Calculations on the In–vacancy pair moving on the Ni sublattice in fcc Ni (path: the lowest for long-range travel) with PBEsol (remark: the same calculation in RPBE missed its lab check) yield a ΔVm (> 0 if the migration barrier rises under compression) of 1.7 Å^3, a rate of change of the diffusion barrier with equibiaxial tensile strain in the (111) plane, lowest value over orientations of -47 meV/%, a maximum ∂Em/∂ε_biax over orientations, (111) plane, tensile strain positive of -23 meV/%, a smallest signed change in migration barrier per unit tensile strain over all orientations, uniaxial stress along [100] of -93 meV/% and an upper limit over orientations of the slope of hopping barrier versus tensile strain, uniaxial loading along [100] of 52 meV/%.